Calculated properties

Crystal & Symmetry & Case & Theory & Remark & Substitution energy [eV] \\
\hline
SrCu₂Al₃ & Cmcm, #63 & point defect Sn_Al (7-fold site), substitution level 1/12 & r2SCAN+SOC & doubtful: it includes the strain energy of another functional's geometry & 0.29 \\
Mg2RuH4 & Cmcm & Sr substituting for Mg, 1 in 16 & SOGGA & doubtful: it includes the strain energy of another functional's geometry & 0.32 \\
Hf₃Zr₆N & Cmc2₁, #36 & point defect F_N, substitution level 1/4 & r2SCAN+SOC & doubtful: it includes the strain energy of another functional's geometry & -0.02 \\
Ag₄CuIn & P4/mmm, #123 & point defect Mg_Ag (13-fold site), substitution level 1/16 & HSE06 hybrid DFT & doubtful & -0.48 \\
Ru5Rh2Al7 & P2/m & Ag substituting for Ru (site 2 of 3), 1 in 10 & DFT (PBEsol) & - & 0.43 \\
VGa₂Al₈ & P-1, #2 & point defect Tl_Ga, substitution level 1/6 & rev-vdW-DF2 & doubtful: it includes the strain energy of another functional's geometry & 1.21 \\
Ti₃AuN & Cmcm, #63 & point defect C_N, substitution level 1/6 & DFT (PBEsol) & - & 2.15 \\
NbCo₃Ni₃Al & Amm2, #38 & point defect Sn_Al, substitution level 1/4 & r2SCAN+rVV10 & - & 1.20 \\
Cd₃Zn₅S₆Te₂ & P3m1, #156 & point defect I_S (site 2 of 6), substitution level 1/18 & HSE06 hybrid DFT & doubtful: it includes the strain energy of another functional's geometry & 1.97 \\
FrNa₂AsS₄ & I-42m, #121 & point defect Te_S, substitution level 1/16 & r2SCAN meta-GGA & - & 0.77 \\
In₇GaAs₄Sb₄ & Pm, #6 & point defect Te_As (site 4 of 4), substitution level 1/8 & PET-OMat-S (machine-learned potential) & - & -0.20 \\
TiV₂Si₆ & C222, #21 & point defect Cr_V, substitution level 1/8 & DFT (PBEsol) & - & 0.57 \\
Ba₂Mg₄In₃Ga & C222, #21 & point defect Sn_In (5-fold site), substitution level 1/9 & DFT-LDA & doubtful: it includes the strain energy of another functional's geometry & -0.76 \\
Sr₂Pd₄CuGe₃ & C222, #21 & point defect Au_Pd (site 2 of 3), substitution level 1/12 & r2SCAN meta-GGA & - & 0.58 \\
Al₆C₃N₂ & R-3m, #166 & point defect F_C (6-fold site), substitution level 1/12 & SevenNet-l3i5 (machine-learned potential) & - & -0.28 \\
HfPd6Ag & P4/mmm & Mg substituting for Ag, 1 in 4 & PET-MAD-S 1.6 (machine-learned potential) & - & -1.73 \\
Ti₂Ru₃Ir₃Al₄ & Imm2, #44 & point defect Co_Ir (next to 6 Al, 4 Ir, 2 Ru and 2 Ti), substitution level 1/6 & r2SCAN+rVV10 & - & 1.28 \\
Zr₂NbPt₉ & P4/mmm, #123 & point defect Fe_Pt (site 2 of 4), substitution level 1/18 & optPBE-vdW & doubtful: it includes the strain energy of another functional's geometry & 0.87 \\
Mg₇Sn & I4/mmm, #139 & point defect Bi_Sn, substitution level 1/9 & DFT (PBEsol) & - & 0.13 \\
Ga₃AlSeTe₅ & Cm, #8 & point defect As_Te (site 2 of 5), substitution level 1/15 & HSE06 hybrid DFT & doubtful: it includes the strain energy of another functional's geometry & 0.91 \\
dimagnesium silicate & Cmc2₁, #36 & point defect Cr_Si, substitution level 1/6 & r2SCAN meta-GGA & - & 2.18 \\
orthorhombic barium metasilicate & - & point defect S_O (site 2 of 3), substitution level 1/24 & r2SCAN meta-GGA & - & 2.93 \\
Ti₂Co₃Ni & R-3m, #166 & point defect Sc_Ti, substitution level 1/8 & DFT (PBEsol) & - & -0.09 \\
Pd₈Au₃ & C2/m, #12 & point defect Pt_Au (next to 12 Pd), substitution level 1/9 & r2SCAN+rVV10+SOC & doubtful: it includes the strain energy of another functional's geometry & 0.22 \\
NbTi₂SiC₄ & P3m1, #156 & point defect N_C (next to 3 Si and 1 Ti), substitution level 1/16 & r2SCAN meta-GGA & - & -1.18 \\
hP12-WB2 & P63/mmc & Te substituting for B (site 2 of 3), 1 in 32 & DFT (PBEsol) & - & 10.37 \\
Ba₂CuZn₃Sn₄ & C222, #21 & point defect Al_Sn (site 1 of 3), substitution level 1/12 & r2SCAN+SOC & doubtful & 0.32 \\
La2Pd4GaAs3 & C222 & In substituting for Pd (site 3 of 3), 1 in 12 & PET-OMAD-S (machine-learned potential) & - & 1.55 \\
Sc3HfC2Sb2 & P3m1 & Zr substituting for Sc (site 2 of 3), 1 in 12 & HSE06 hybrid DFT & - & -0.06 \\
Cs2PdI2Cl4 & I4/mmm & K substituting for Cs, 1 in 8 & PET-MAD-S 1.6 (machine-learned potential) & - & 0.43 \\
AgPd2AuO4 & P2/m & S substituting for O (3-fold site), 1 in 12 & r2SCAN+D3(BJ)-ATM & - & 0.56 \\
MgPd3O6 & Cmmm & Au substituting for Pd (6-fold site), 1 in 12 & MACE-MPA-0+D3(BJ) (machine-learned potential) & - & 1.58 \\